Simulation summary

1. manganese(III) fluoride [P2/c]: r2SCAN+U+rVV10 calculated band gap 1.50 eV
2. CsAgMnO3 [P21/m]: r2SCAN+U site magnetic moment (max.) 2.61 μ_B, net magnetization 0.00 T, energy of the lowest non-ferromagnetic order relative to the ferromagnetic state -64 meV per magnetic atom
3. vanadium technetium oxide (VTcO4) [I4_1md]: r2SCAN+U density 5.62 g cm⁻³, ΔE vs. competing phases -10 meV per atom, DOS at the Fermi level 0.05 per eV per atom
4. bismuth cobalt sulfide (BiCoS3) [Pnma]: r2SCAN+rVV10 net spin moment 0.00 μB per atom
5. strontium chromium oxide (Sr3Cr4O7) [Cmmm]: r2SCAN+U net spin moment 0.00 μB per atom
6. hafnium nickel silicide (HfNiSi) [Pnma]: PBE density 9.97 g cm⁻³, ΔE vs. competing phases -47 meV per atom, cohesive energy (E_coh) 6.13 eV atom⁻¹, DOS at the Fermi level 0.15 per eV per atom
7. yttrium protactinium bromide (YPaBr8) [I-4]: r2SCAN+rVV10 net spin moment 0.00 μB per atom
8. magnesium cadmium sulfide (MgCd2S3) [Immm]: r2SCAN+rVV10 density 4.96 g cm⁻³, ΔE vs. competing phases 45 meV per atom, cohesive energy (E_coh) 3.33 eV atom⁻¹